When orthorhombic Y$_2$Au$_2$Si$_3$ (Cmcm, orthorhombic) is calculated with r2SCAN meta-GGA, the interband part of Im ε(ω) at a photon energy of 3 eV is 16 and the interband part of Im ε(ω) at a photon energy of 5 eV is 8.3.
When hexagonal In$_2$Nb$_3$Se$_4$S$_2$ (P-6m2, hexagonal) is calculated with r²SCAN+rVV10, the interband part of Im ε(ω) at a photon energy of 0.5 eV is 19, the interband part of Im ε(ω) at a photon energy of 0.75 eV is 20, the interband part of Im ε(ω) at a photon energy of 1 eV is 12, the interband part of Im ε(ω) at a photon energy of 1.25 eV is 8.3, the interband part of Im ε(ω) at a photon energy of 1.5 eV is 5.3 and the interband part of Im ε(ω) at a photon energy of 2 eV is 8.9.
When orthorhombic Cu$_6$Zn$_5$Si (Cmmm, orthorhombic) is calculated with r2SCAN meta-GGA, the interband part of Im ε(ω) at a photon energy of 0.5 eV is 79, the interband part of Im ε(ω) at a photon energy of 0.75 eV is 29, the interband part of Im ε(ω) at a photon energy of 1 eV is 16, the interband part of Im ε(ω) at a photon energy of 1.25 eV is 9.6, the interband part of Im ε(ω) at a photon energy of 1.5 eV is 8.4 and the interband part of Im ε(ω) at a photon energy of 2 eV is 13.
We ran r2SCAN meta-GGA on tetragonal BaCu$_2$Ga$_2$ (I4/mmm, tetragonal) and found that its interband part of Im ε(ω) at a photon energy of 3 eV is 7.1 and its interband part of Im ε(ω) at a photon energy of 5 eV is 5.3.